Computed values

With DFT (PBEsol), we obtain for the γ′-TaCo3 (311) surface (t_film = 5.4 Å) a DOS near E_F (about ±0.2 eV) of 1.250 states/eV per atom, a spin polarization near the Fermi level of -52.15 % and a maximum local spin moment of 1.378 Bohr magnetons.
Calculations on tetragonal Sc4CSe3 (I4/mmm) with r2SCAN meta-GGA yield a ΔH_f of -1.5 eV/atom.
With HSE06 hybrid DFT, we obtain for the orthorhombic MgSi2O5 (001) surface (Cmcm) (t_film = 9.6 Å) an ionization energy of 8.4 eV.
Calculations on monoclinic TaNb2MoGe8 (Pm) with DFT-LDA yield a DOS near E_F (about ±0.4 eV) of 0.477 states/eV per atom.
With HSE06 hybrid DFT, we obtain for the tetragonal BaAuNiSn2 (100) surface (P4/nmm) (t_film = 4.7 Å) (remark: doubtful: it includes the strain energy of another functional's geometry) a γ_surf of 0.6 J/m².
Calculations on a neutral vacancy on the Ge sublattice (V_Ge) in orthorhombic Si4C3Ge (Amm2) (32-atom cell, μ_i = μ_i(pure element)) with r2SCAN+D3(BJ) (remark: doubtful: it includes the strain energy of another functional's geometry) yield a formation energy of -0.7 eV.
Calculations on a neutral Ge-on-Al antisite in BaAgAlGe2 (I-4m2) (25-atom cell) with HISS yield a DOS near E_F (about ±0.4 eV) of 0.230 states/eV per atom.
Calculations on the tetragonal V4Mo5 (100) surface (I4/mmm) (t_film = 9.1 Å) with vdW-DF-cx (remark: doubtful: it includes the strain energy of another functional's geometry) yield a γ_surf of 3.9 J/m².
Calculations on tetragonal SrRh2Zn2 (I4/mmm) with r2SCAN meta-GGA yield a ΔH_f of -0.4 eV/atom.
With DFT (PBEsol), we obtain for substitutional Ag on the Mg site (Ag_Mg) in monoclinic CaMg2Co9 (C2/m) (substituted fraction x = 1/6) a unit-cell edge length a of 8.353 Å, a b lattice parameter of 4.823 Å, a cell length c of 8.221 Å, a mean dopant–neighbour distance over the 16 closest atoms of 2.858 Å and a change in average atomic volume of -0.089 %.
Calculations on a neutral vacancy on the B sublattice (V_B) in rhombohedral SrB2NbO6 (R-3) (30-atom supercell) with PBEsol+DMFT yield a largest paramagnetic-state d-shell local moment at long times of 0.022 Bohr magnetons and a max. instantaneous d moment of 1.380 Bohr magnetons.
With r2SCAN meta-GGA, we obtain for the rhombohedral Mg2Pb2SnS5 (11-20) surface (R3m) (t_film = 3.9 Å) a γ_surf of 0.2 J/m².
Calculations on the (100) surface of Ni2ZrGe2 (I4/mmm) (3.8 Å film) with HSE12s yield a work function Φ of 4.4 eV.
With r2SCAN meta-GGA, we obtain for a neutral vacancy on the Si sublattice (V_Si) (next to 4 Ge) in rhombohedral Sn2Si4CGe5 (R3) (24-atom supercell) a mean radial displacement of the defect's first coordination shell (positive outward) of -0.409 Å and a max. displacement of host atoms of 0.515 Å.
With optB88-vdW, we obtain for substitutional Cu on the Mn site (Cu_Mn) in tetragonal MnFe3N4 (I-42m) (substituted fraction x = 1/4) (remark: doubtful: it includes the strain energy of another functional's geometry) an energy of substitution of 1.7 eV.
With MS1, we obtain for a neutral Mo vacancy (next to 1 Mo and 11 Pd) in Mo3Pd13 (Amm2) (32-atom cell) a DOS near E_F (about ±0.4 eV) of 0.960 states/eV per atom.